Calculated properties

Within r2SCAN+SOC, the ThCd₂(101̄1) surface (space group P6/mmm, No. 191) (13.3 Å slab) is found to have a calculated bandgap of 0.00 eV.
Within rev-vdW-DF2, the (11-20) surface of Ca4N2BrI (space group R-3m) (5.6 Å film) (remark: doubtful: it includes the strain energy of another functional's geometry) is found to have a surface formation energy of 0.94 J m-2.
Sc₃Ge₄ (space group Cmcm, No. 63) was studied in r2SCAN+rVV10, where its density of electronic states g(E) within roughly 0.4 eV on either side of the Fermi level equals 0.330 states/eV per atom.
Within GGA-PBEsol, a (111) film of EuPd3 (about 7 Å thick) is found to have a density of electronic states g(E) within roughly 0.2 eV on either side of the Fermi level of 2.745 states/eV per atom, a spin polarization near the Fermi level of 79.94 % and a largest on-site spin moment of 6.617 μB.
Within GGA-PBEsol, a neutral Sc-on-Au antisite in ScPdAuAg (space group I4̄m2, No. 119) (32-site supercell, all Δμ = 0 relative to the elemental phases) is found to have an energy of formation of 0.78 eV.
SrCa₃Pt (space group Pm3̄m, No. 221) was studied in GGA-PBEsol, where its bulk modulus equals 30 GPa.
the RbLi₂YCl₆(112̄0) surface (space group R3̄, No. 148) (6.5 Å slab) was studied in HISS, where its calculated bandgap equals 6.80 eV.
Within HSE, the K₂Li₂ThS₄(010) surface (space group C2/m, No. 12) (8.2 Å slab) is found to have a calculated direct band gap of 2.455 eV.
Ti₄SiC₂S (space group P6̄m2, No. 187) was studied in HSE, where its calculated bandgap equals 0.00 eV.
A neutral vacant Se site (site 4 of 7) in NbW₃Se₇Te (space group P3m1, No. 156) (48-site supercell, all Δμ = 0 relative to the elemental phases) was studied in PET-OMAD-S (machine-learned potential) (remark: doubtful: it includes the strain energy of another functional's geometry), where its energy of formation equals 2.75 eV.
Within HSE, the YRhPdZn(110) surface (space group F4̄3m, No. 216) (4.5 Å slab) (remark: doubtful: it includes the strain energy of another functional's geometry) is found to have a surface formation energy of 1.04 J m-2.
Mo2VSe5Te (space group Cm) was studied in r²SCAN (remark: doubtful: it includes the strain energy of another functional's geometry), where its heat of formation equals -0.68 eV/atom.
A neutral Al-on-Cu antisite in L21 ScCu₂Al (32-site supercell, all Δμ = 0 relative to the elemental phases) was studied in PET-OMat-S (machine-learned potential), where its energy of formation equals 0.31 eV.
Within HSE, the Ag₇Cu₃(010) surface (space group Amm2, No. 38) (7.9 Å slab) is found to have an E_vac − EF of 4.03 eV.
Within BEEF-vdW, the Pt₂Au(110) surface (space group I4/mmm, No. 139) (9.9 Å slab) is found to have a calculated bandgap of 0.00 eV.
A Sb atom occupying an As lattice site in LaPdAs (space group P6₃/mmc, No. 194) (1-in-8 replacement) was studied in r²SCAN (remark: doubtful: the average over energy may be far from the value at the Fermi level itself, and can even change the other way), where its density of electronic states g(E) within roughly 0.4 eV on either side of the Fermi level equals 0.398 states/eV per atom.